Formula  Space group  Case  Theory  Remark  Result
Al(C2H5)3Cl(ads) → Al(C2H5)2Cl(ads) + C2H5(ads) on γ-TiAl(110) with Al termination  -  -  RPBE//rev-vdW-DF2  this method puts whole depositions too far uphill  ΔEr (each adsorbed species calculated separately) -0.30 eV
pristine ruthenium (0001) substrate  -  surface Ru atom (bonded to 9 Ru, and to C and Ga of the adsorbate; 0.1 Å above the adsorbate-free surface's top heavy atom; one of 3 alike) beside intact adsorbed GaEt3, θ = 0.99 nm⁻²  r2SCAN+rVV10  at best metastable, as a reacted form is lower  smallest bond length d(Ru–Ru) 2.61 Å; d_max(Ru–Ru) 2.81 Å; Ru–C bond length to the adsorbate 2.56 Å; Ru–Ga bond length to the adsorbate 2.60 Å
(001)-oriented polar orthorhombic Hf0.5Zr0.5O2 (space group Pca2_1) between short-circuited (110)-oriented niobium electrodes  -  single-domain ordered-alloy slab with 8 cation planes, bcc niobium strained to fit it, atomically abrupt interfaces, polarization measured from the cubic fluorite structure  HSE06 band edges on the r2SCAN+rVV10 line-up  this method missed its lab check  electron Schottky barrier height with polarization pointing away from the interface 1.55 eV; n-type SBH (polarization into the interface) 1.32 eV; hole barrier height for polarization directed away from the interface 4.24 eV; depth of the valence-band maximum below the electrode Fermi level (P toward the interface) 4.47 eV
rupture of the Si–O bond in the SiF2-O moiety of the SiF2O(SiH2O)2 ring (a cluster mimicking strained SiO2) by HF in aqueous medium  -  explicit solvation by 3 further H2O, 1 mol dm⁻³ etchant, by an associative mechanism  ωB97M-V/C-PCM//B3LYP-D4  this method missed its lab check  largest free energy barrier at 25 °C measured from the reactants or any preceding minimum 49.6 kJ/mol; log10 of the per-bond transition state theory rate in s⁻¹ at 25 °C in 1 M etchant 4.1
clean (110) surface of molybdenum  -  reaction MoO2Cl2 → MoO2Cl* + Cl* at a full inhibitor layer of benzenethiol (bound by PhSH → C6H5* + S* + ½ H2; 2.0 per nm²), in-plane cell area 1.54 nm²  rev-vdW-DF2//r2SCAN+rVV10  not checked against measurements; other bonds change too  E(adsorbed products) − E(separated reactants) -3.17 eV
V_O at the 180° domain wall parallel to (010) in the polar orthorhombic Pca2₁ phase of Hf0.5Zr0.5O2  -  cations ordered in alternating (001) layers, Pbca-type wall reversing the tetragonal pattern but keeping polar-layer registry, q = +2 defect on a 3-coordinate O site, (0.25, 0.75, 0.25) in the paraelectric parent cell, one per 53 Å² of wall, switching path with O going through the cation plane  PBEsol on r2SCAN+rVV10 geometries  not checked against measurements  Eb of the pristine domain wall (same wall area) 0.729 eV
the gas-phase dissociative electron attachment e⁻ + HfCl → Hf + Cl⁻  -  -  r2SCAN-D4//ωB97X-D3(BJ)  not checked against measurements; an atom's spin-orbit lowering may be too small  thermodynamic threshold (T = 0 K) 1.54 eV
solid Hf(C14H18Si2)(NEt2)2 (C14H18Si2 has SMILES C[Si]1(C)c2ccc[c-]2[Si](C)(C)c2ccc[c-]21)  -  molecular crystal, space group P21/c, Z = 4 in the primitive cell, hypothetical structure based on the Zr analogue  rev-vdW-DF2  -  calculated density 1.646 g cm⁻³; unique-axis cell parameter 9.060 Å
hydroxylated rutile SnO2(110), with 4.7 terminal OH and 4.7 bridging OH per nm²  -  -  r2SCAN ΔSCF on r2SCAN+rVV10 geometries  its lab check passed, but had no case like this; its calibration, in a metal, may not carry over  Sn 3d5/2 core-level binding energy of an interior atom about 7 Å below the surface (relative to vacuum, calibrated against one experimental peak) 492.10 eV
amorphous InGaZnO4 (cooled at 270 K/ps)  -  O atom (neighbours Zn at 2.07 Å (which has 4 O), In at 2.12 Å (6 O), In at 2.15 Å (6 O), In at 2.17 Å (5 O)), defect-free, quenched sample 5  LAK ΔSCF on r2SCAN geometries  not checked against measurements; a learned potential made the glass  XPS chemical shift ΔEb of the O 1s level relative to its mean in the defect-free film 0.01 eV
gas-phase reaction Al(CH3CH(CH3)O)(CH3)2 + SiCl(OSiH3)3 → Al(CH3)2Cl + Si(OSiH3)3(OCH(CH3)2)  -  second reactant: a molecular model of a chloride; surface modeled: silica  ωB97X-D3(BJ)  -  molar activation entropy from infinitely separated reactants along the singlet reaction path at 1 bar and 298 K -267.2 J/(mol K); ZPVE term in the enthalpy barrier for the singlet channel with respect to infinitely separated reactants 9.6 kJ/mol
amorphous ternary oxide containing indium and gallium in a mole ratio of 1 to 1  -  O atom (of a hydroxyl; neighbours Ga at 1.89 Å (which has 3 O), In at 2.16 Å (7 O); H at 0.980 Å; 0.98 Å from the defect) at an O vacancy holding two H (charge +2; as one H on metal and a hydroxyl; the missing O was bonded to 1 In and 2 Ga; nearest metals Ga at 1.6 Å, In at 2.1 Å, Ga at 2.7 Å, Ga at 3.0 Å and In at 3.2 Å)  r²SCAN  not checked against measurements; a learned potential made the glass; without the cell's charged background, about 0.2 eV higher per unit of positive charge; with the core hole its sign may differ  O 1s binding energy shift without final-state effects, relative to the O average in the defect-free film 0.92 eV; initial-state ΔBE(O 1s) vs. the same atom without the defect 1.42 eV
dried amorphous SiO2, with strained, exposed Si and 1.4 free OH per nm²  -  C atom (bonded to 3 H and Si; one of 3 alike) of intact adsorbed SiHMe3, coverage 0.69 per nm²  HSE06 ΔSCF on r2SCAN+rVV10 geometries  its lab check passed, but had no case like this; one small patch, and a learned potential made the glass; the surface is metastable, as it has a lower form; at best metastable, as a reacted form is lower  EB(C 1s) (adsorbate-free surface E_vac = 0, calibrated to one experimental line) 290.52 eV
[Cu(C4H5O6)(H2O)5]+ (solvent: water)  -  octahedral, doublet, ligand bound by 1 carboxyl O, protonated at alcohol O ×2 and carboxyl O; ligand, in any protonation state: L-tartrate  B3LYP-D4/C-PCM with 12 explicit outer waters  -  average bond distance between Cu and the carboxyl O of the ligand 1.962 Å; average Cu–OH₂ bond length 2.183 Å; number of hydrogen bonds donated to outer-sphere water molecules 9; number of H-bonds accepted from outer-shell waters 5
pristine tungsten (110) substrate  -  surface W atom (bonded to 10 W; level with the surface's top heavy atom; one of 16 alike)  r2SCAN+rVV10  -  smallest bond length d(W–W) 2.68 Å; d_max(W–W) 3.16 Å
zincblende SiGe  -  Ge-site P next to an O interstitial (P_Ge–O_i), an ordered alloy, charge +1, atom: P with 4 Si at 2.29 to 2.37 Å and 1 O at 2.80 Å, part of the defect  HSE06 ΔSCF on r2SCAN geometries  such values missed their lab check, which had only other elements; one k-point can split like atoms by about 0.3 eV  P 2p XPS chemical shift vs. P on the Ge site (q = +1) -0.23 eV
GeAsSe  Pnna  Ru interstitial (Ru_i)  r2SCAN+rVV10 with HSE06 band edges  a lower state may be missing  0–0 transition energy for electron capture starting from charge state +1 1.35 eV; relaxation energy E_rel (electron capture, initial charge +1) 0.22 eV; mean phonon energy ħω for electron capture at q = +1 19 meV; lower bound on the electron–phonon coupling strength (Huang–Rhys S) for electron capture at defect charge +1 11.8; classical energy barrier to non-radiative electron capture by the defect in charge state +1 1.45 eV; spectral width of the emission at room temperature (e⁻ capture, initial q = +1) 0.26 eV
LiAl  Fd-3m  O interstitial (O_i)  RPBE + defect scattering theory  not checked against measurements  dilute-limit defect resistivity per at.% 79.9 μΩ cm per at.%
N(CH3)2 adsorbed on Mo/N-terminated β-Mo2N(001)  -  -  rev-vdW-DF2  -  minimum bond length from adsorbed-species nitrogen to surface molybdenum 2.25 Å; largest C-H bond length inside the adsorbate 1.11 Å; largest C-N bond length inside the adsorbate 1.48 Å
the reaction N2H4* → 2 NH2* on Ir(111) precovered with 7.8 NH per nm²  -  1.03 nm² cell  rev-vdW-DF2  not checked against measurements; the layer rearranges into a higher form than its reference, and a lower one may exist  ΔEr (each adsorbed species calculated separately) -0.76 eV
solution-phase equilibrium [CuF3(H2O)]⁻ ⇄ [CuF3(OH)]²⁻ + H⁺ (solvent: water)  -  -  ωB97M-V/SMD//B3LYP-D4 with no outer waters and a literature proton hydration energy  this method missed its lab check; the method's mean absolute error on like measurements is 4.1 log units  dissociation constant (pKa, 25 °C) 12.6; standard reaction free energy ΔG° at 25 °C 71.9 kJ/mol
amorphous Si3N4 surface with 4.3 NH2 nm⁻² and 4.3 NH nm⁻²  -  HfCl4 adsorbed on a full inhibitor layer of 1,2-ethanedithiol (bound by ethanedithiol + NH2* → C2H5S2* + NH3; 3.4 per nm²), in-plane cell area 1.16 nm²  transition-state theory on optB88-vdW//r2SCAN+rVV10  not checked against measurements; one patch of a glass that a learned potential made; the reference layer relaxed to a lower form; the slab has a lower form; with estimated vibrations  Arrhenius activation energy for molecular desorption (250 °C) 1.18 eV; log10[k_des,mol (s⁻¹)] at 150 °C 3.4; log10[k_des,mol (s⁻¹)] at 250 °C 6.1; log10[k_des,mol (s⁻¹)] at 350 °C 7.9
4H-SiC  P63mc  vanadium (V, which isn't a vacancy) on Si's site next to interstitial H, 4H polytype, charge +1, C1 but nearly Cs symmetry, local vibrational mode: the highest of 2, mainly a stretch of C-H  HSE06 at r2SCAN's lattice  rough, as the stretch pulls hard on its neighbours  vibrational frequency in the harmonic approximation 3105 cm^-1
amorphous ternary oxide containing gallium and zinc in a mole ratio of 1 to 5  -  Zn atom (bonded to 4 O at 1.95 to 2.06 Å), pristine, quenched model 1  LAK on r2SCAN geometries  such values missed their lab check; a learned potential made the glass  ⁶⁷Zn quadrupole coupling constant (C_Q) 15.9 MHz